Simulation summary

According to PET-OMat-S+D3(BJ) (machine-learned potential), a vanadium-on-W substitution in ordered W0.5Mo0.5SSe (P-6m2, No. 187) (1 in 4) has a substitutional energy of -0.48 eV. According to r²SCAN, a neutral V_Al center (site 2 of 2) in aluminum selenide (Al2Se3) (Cc, No. 9) (30-atom cell) has a M_tot per cell of 0.998 Bohr magnetons and a largest single-site spin moment (m_max) of 0.222 Bohr magnetons.